[DFT (PBEsol)] GeSiO4 [I-4]: lowest q = 0 optical phonon frequency ν_opt (minus sign if imaginary) = 145.8 cm-1